Calculations on Ti1 Zn4 Zr5 (space group P4/mmm, #123) with r2SCAN meta-GGA yield a distance between the nearest zirconium and zinc atoms of 2.88 Å and a distance between the nearest zirconium and titanium atoms of 2.97 Å.

With r2SCAN meta-GGA, we obtain for Ca2 F8 Zn1 (space group P-1, #2) a distance between the nearest zinc and fluorine atoms of 1.91 Å, a F–F nearest-neighbor distance of 1.99 Å and a distance between the nearest calcium and fluorine atoms of 2.25 Å.

With r2SCAN meta-GGA, we obtain for IrPdZnIn (space group F-43m) a distance between the nearest iridium and indium atoms of 2.72 Å and a distance between the nearest palladium and zinc atoms of 2.72 Å.

With r2SCAN meta-GGA, we obtain for Ba2 Mg1 O6 Po1 (space group Fm-3m, #225) a distance between the nearest polonium and oxygen atoms of 2.04 Å, a distance between the nearest magnesium and oxygen atoms of 2.11 Å and a distance between the nearest barium and oxygen atoms of 2.93 Å.

Calculations on Fe1 Ni2 O6 Rh1 (space group R3, #146) with r2SCAN+U yield a distance between the nearest iron and oxygen atoms of 1.94 Å, a distance between the nearest rhodium and oxygen atoms of 1.96 Å and a distance between the nearest nickel and oxygen atoms of 1.99 Å.

Calculations on Dy5 O12 Rh2 (space group C2/m, #12) with r2SCAN meta-GGA yield a distance between the nearest rhodium and oxygen atoms of 1.93 Å and a distance between the nearest dysprosium and oxygen atoms of 2.29 Å.

Calculations on Pt12 Ti3 V1 (space group P4/mmm, #123) with r2SCAN meta-GGA yield a distance between the nearest titanium and platinum atoms of 2.73 Å, a Pt–Pt nearest-neighbor distance of 2.76 Å and a distance between the nearest vanadium and platinum atoms of 2.77 Å.

With r2SCAN+rVV10, we obtain for Al1 Cl6 Rb3 (space group P2_1/c, #14) a distance between the nearest aluminum and chlorine atoms of 2.33 Å and a distance between the nearest rubidium and chlorine atoms of 3.11 Å.

Calculations on Ag1 F4 Sr1 (space group I4_1/a, #88) with r2SCAN meta-GGA yield a distance between the nearest silver and fluorine atoms of 2.09 Å and a distance between the nearest strontium and fluorine atoms of 2.47 Å.

With r2SCAN meta-GGA, we obtain for Al3 Sc1 Y5 (space group P-62m, #189) a Sc–Sc nearest-neighbor distance of 2.96 Å, a distance between the nearest yttrium and aluminum atoms of 2.99 Å and an Y–Y nearest-neighbor distance of 3.14 Å.

Calculations on Ac1 K1 S4 Sr2 (space group P2/m, #10) with r2SCAN+rVV10 yield a distance between the nearest strontium and sulfur atoms of 2.97 Å, a distance between the nearest actinium and sulfur atoms of 2.99 Å and a distance between the nearest potassium and sulfur atoms of 3.08 Å.

Calculations on Pd4 Si2 Sr1 (space group P4_2/mnm, #136) with r2SCAN meta-GGA yield a distance between the nearest palladium and silicon atoms of 2.47 Å and a distance between the nearest strontium and silicon atoms of 3.05 Å.